* KLi₃TiO₄ (potassium lithium titanium oxide) [P1̄, no. 2]: r2SCAN formation energy -2.54 eV per atom
* EuK₂O₁₀Si₄ [P1̄, no. 2]: r2SCAN nearest neighbours (Si–O) 1.58 Å, nearest neighbours (Eu–O) 2.36 Å, nearest neighbours (K–O) 2.62 Å
* Ta-W compound TaW₃ [R3̄m, no. 166]: r2SCAN unscreened plasma energy of free electrons 6.54 eV, least unscreened plasma energy over polarisations 6.34 eV, plasmonic quality −ε1/ε2 at 633 nm 0.12, sunlight absorbed by an opaque piece 37 %, daylight through a 10 nm film 20 %, width of hyperbolic range 0.00 eV
* C8H12N2O4S2Zn [P21]: r²SCAN+rVV10 electron effective mass 7.80 electron masses
* Np-Fe-Rh compound NpFeRh₂ [P4/mmm, no. 123]: r2SCAN electrons per atom (filled shells, Rh 4d) 8.2, band centre from the Fermi level (filled shells, Rh 4d) -2.95 eV
* Li4FeW3O12 [P2]: r²SCAN+U electrons per atom (filled shells, Fe 3d) 6.2, band centre from the valence band top (filled shells, Fe 3d) -3.45 eV, electrons per atom (filled shells, W 5d) 3.0, band centre from the valence band top (filled shells, W 5d) -5.91 eV, electrons per atom (filled shells, O 2p) 5.0, band centre from the valence band top (filled shells, O 2p) -4.17 eV
* La8As3Te4Se [R-3m]: r²SCAN+rVV10 resistivity times mean free path along worst axis 38.2 ×10⁻¹⁶ Ω m²
* Hf₃TaN₂ (hafnium tantalum nitride) [Cmcm, no. 63]: r2SCAN electrons per atom (filled shells, Hf 5d) 2.8, band centre from the Fermi level (filled shells, Hf 5d) -2.72 eV, electrons per atom (filled shells, Ta 5d) 3.7, band centre from the Fermi level (filled shells, Ta 5d) -2.71 eV, electrons per atom (filled shells, N 2p) 4.0, band centre from the Fermi level (filled shells, N 2p) -5.81 eV